Simulation summary

According to r2SCAN+SOC, a neutral B vacancy (site 1 of 5) in Lu2AlGaB8 [Amm2] (24-atom cell) has a mean density of states in a window of roughly ±0.4 eV centred on EF of 0.175 states/eV per atom.
According to DFT (PBE), PtSeTe [P3m1, trigonal] (remark: doubtful) has a mean density of states in a window of roughly ±0.4 eV centred on EF of 0.324 states/eV per atom.